RuNi2Al3 (Cmmm), (100) surface, 4.0 Å film
functional: GGA-PBEsol
work function: 4.76 eV